Ni2ZnGe (Fm-3m), (110) surface | RPBE | dissociative adsorption barrier of gas-phase H2 (RPBE) 0.43 eV | H2 dissociation TS energy (RPBE) 0.43 eV | DFT-RPBE energy of side-by-side H2 dissociation products 0.05 eV